Simulation summary

monoclinic C₁₆H₁₄Cu₂I₂N₄S₂ [P2₁/c] by r²SCAN+rVV10 -> avg. Bader charge (Cu) 0.49 e, avg. Bader charge (C) 0.24 e, avg. Bader charge (N) -1.29 e, avg. Bader charge (H) 0.08 e, avg. Bader charge (S) 0.11 e, avg. Bader charge (I) -0.46 e
rhombohedral Na₂TlRhCl₆ [R3] by r²SCAN+rVV10 -> avg. Bader charge (Na) 0.88 e, avg. Bader charge (Tl) 0.75 e, avg. Bader charge (Rh) 1.04 e, avg. Bader charge (Cl) -0.59 e
rhombohedral Ba₂AcNbO₆ [R3̄] by r²SCAN -> avg. Bader charge (Ba) 1.57 e, avg. Bader charge (Ac) 2.22 e, avg. Bader charge (Nb) 2.87 e, avg. Bader charge (O) -1.37 e
Ba2PN3 [P-1] by r²SCAN -> avg. Bader charge (Ba) 1.45 e, avg. Bader charge (P) 3.37 e, avg. Bader charge (N) -2.09 e
Rb2AgTaS4 [Fddd] by r²SCAN+rVV10 -> avg. Bader charge (Rb) 0.84 e, avg. Bader charge (Ag) 0.32 e, avg. Bader charge (Ta) 2.00 e, avg. Bader charge (S) -1.00 e
Sc2Fe2Co15 [R-3m] by r²SCAN -> avg. Bader charge (Sc) 1.63 e, avg. Bader charge (Fe) 0.28 e, avg. Bader charge (Co) -0.25 e
monoclinic Tm₈Rh₅C₁₂ [C2/m] by r²SCAN -> avg. Bader charge (Tm) 1.79 e, avg. Bader charge (Rh) -0.59 e, avg. Bader charge (C) -0.95 e
tetragonal La₂Ni₃Zn₅ [P4̄m2] by r²SCAN -> avg. Bader charge (La) 1.44 e, avg. Bader charge (Ni) -0.57 e, avg. Bader charge (Zn) -0.23 e